Q: What does PBEsol give for MnW [Pm-3m] (remark: doubtful)?
A: The enthalpy of mixing ΔH_mix with respect to pure Im-3m tungsten and Im-3m manganese is 64.42 meV per atom.